crystal; case; method; remark; result
hydroxylated α-Al2O3(0001), with 15.3 bridging OH per nm², then modified (OH replaced by Cl: 15.3 per nm²); recoil ejection of Al2Cl5 from the surface, kick along the outward normal to the group Al2Cl5 as a whole, which has 2 Al-Cl bonds to the surface and whose Al lies 1.71 Å below the highest atom, 1.37 nm² cell at 0 K, one trajectory after a recoil of 3.395 eV, the departing fragment being the kicked atoms with any ligands that hung on them, less any that have broken away; r2SCAN molecular dynamics; -; "rise of the departing fragment (at 32.04 fs) 0.53 Å; rise of the departing fragment (at 65.04 fs) 1.03 Å; rise of the departing fragment (at 98.04 fs) 1.50 Å; rise of the departing fragment (at 137.04 fs) 2.02 Å; rise of the departing fragment (at 176.04 fs) 2.51 Å; rise of the departing fragment (at 218.04 fs) 3.00 Å"
initially clean Al(100) surface with Cl at a coverage of 18.9 × 10¹⁴ cm⁻²; recoil ejection of AlCl2 from the surface, kick along the outward normal to the group AlCl2 as a whole, which has 2 Al-Cl bonds to the surface and whose Al lies 1.30 Å below the highest atom, 1.27 nm² cell at 0 K, one trajectory after a recoil of 2.353 eV, the departing fragment being the kicked atoms with any ligands that hung on them, less any that have broken away; r2SCAN molecular dynamics; may be off, as the trajectory didn't conserve energy well; "rise of the departing fragment (at 27.34 fs) 0.56 Å; rise of the departing fragment (at 58.51 fs) 1.04 Å; rise of the departing fragment (at 105.25 fs) 1.52 Å; rise of the departing fragment (at 362.38 fs) 2.01 Å; rise of the departing fragment (at 557.17 fs) 2.50 Å; rise of the departing fragment (at 716.89 fs) 3.01 Å"
Mo(110), with half a layer of O in threefold hollows (2×1), then modified (added F: 7.2 per nm²); recoil ejection of MoO from the surface, kick along the outward normal to the group MoO as a whole with ligands that it shared with its neighbours, which has 10 Mo-Mo, 1 Mo-F, 1 Mo-O and 2 O-Mo bonds to the surface and whose Mo lies 1.42 Å below the highest atom, 1.12 nm² cell at 0 K, one trajectory after a recoil of 15.35 eV, the departing fragment being the kicked atoms with any ligands that hung on them, less any that have broken away; r2SCAN molecular dynamics; -; "rise of the departing fragment (at 10.19 fs) 0.50 Å; rise of the departing fragment (at 22 fs) 1.00 Å; rise of the departing fragment (at 36.86 fs) 1.56 Å; rise of the departing fragment (at 50.81 fs) 2.05 Å; rise of the departing fragment (at 65.5 fs) 2.52 Å; rise of the departing fragment (at 84.01 fs) 3.01 Å"
rearranged form of amorphous HfO2 with F, then modified (O replaced by 2 F: 3.3 per nm²); recoil ejection of HfF from the surface, kick along the outward normal to the group HfF as a whole, which has 1 Hf-O and 5 Hf-F bonds to the surface and whose Hf lies 2.21 Å below the highest atom, 1.19 nm² cell at 0 K, one trajectory after a recoil of 15.31 eV, the departing fragment being the kicked atoms with any ligands that hung on them, less any that have broken away; r2SCAN molecular dynamics; "may be off, as the trajectory didn't conserve energy well; a learned potential made the glass"; "rise of the departing fragment (at 140.55 fs) 3.51 Å; rise of the departing fragment (at 164.54 fs) 4.02 Å; rise of the departing fragment (at 188.53 fs) 4.56 Å; rise of the departing fragment (at 209.53 fs) 5.01 Å; rise of the departing fragment (at 236.53 fs) 5.55 Å"
monolayer of MoS2, then modified (S replaced by 2 O: 2.9 per nm²); recoil ejection of SO from the surface, kick along the outward normal to the group SO as a whole, which has 2 S-O bonds to the surface and whose S lies 0.87 Å below the highest atom, 1.40 nm² cell at 0 K, one trajectory after a recoil of 2.449 eV, the departing fragment being the kicked atoms with any ligands that hung on them, less any that have broken away; r2SCAN molecular dynamics; may be off, as the trajectory didn't conserve energy well; "rise of the departing fragment (at 19.81 fs) 0.57 Å; rise of the departing fragment (at 40.81 fs) 1.03 Å; rise of the departing fragment (at 67.81 fs) 1.51 Å; rise of the departing fragment (at 103.81 fs) 2.01 Å; rise of the departing fragment (at 163.81 fs) 2.51 Å; rise of the departing fragment (at 394.8 fs) 3.01 Å"
H/Si(111) (initially one H atop each surface Si) with 5.2 × 10¹⁴ cm⁻² of added HCl; recoil ejection of SiCl3 from the surface, kick along the outward normal to the group SiCl3 as a whole, which has 1 Si-Si bond to the surface and whose Si lies 1.72 Å below the highest atom, 1.15 nm² cell at 0 K, one trajectory after a recoil of 6.102 eV, the departing fragment being the kicked atoms with any ligands that hung on them, less any that have broken away; r2SCAN molecular dynamics; -; rise of the departing fragment (at 185.59 fs) 3.51 Å